Simulation summary

Fe3Ni3Se8 (space group C2/m), under biaxial strain of -3% in the (001) plane / LDA / computed energy band gap 0.0 eV
Tl2LaLuS4 (space group C2/m) / r²SCAN / computed energy band gap 2.0 eV
FeCo4Ni3 (space group P3m1), strained +5.4% in shear between [11-20] and [1-100] / PBEsol / net magnetic moment μ 1.4 Bohr magnetons per atom
ReMoN2O2 (space group Pc) / CHGNet 0.3.0 (machine-learned potential) (remark: without LO-TO splitting) / highest optical phonon frequency at Γ 660 cm-1